Within r²SCAN, V migration by the interstitial mechanism in WC in P-6m2 is found to have a Bader charge on V in the most stable configuration of 0.67 e, a local magnetic moment on V in the most stable configuration of 0 Bohr magnetons, a ΔV_rel (ground state) of 14.8 Å^3, a shortest V–C interatomic distance in the most stable configuration of 2.03 Å and a shortest V–W interatomic distance in the most stable configuration of 2.27 Å.